Formula & Symmetry & Functional & Theoretical energy gap [eV] \\
\hline
Li6Ca2MgO6 & R-3 & r²SCAN & 5.56 \\